First-principles data

Calculations on Ta3V4Sn3C5 (R3m) with r2SCAN meta-GGA yield a density of 9.67 g/cm3, a decomposition energy (negative if stable) of 116 meV per atom, a cohesive energy of 6.45 eV/atom and a N(EF) of 0.43 per eV per atom.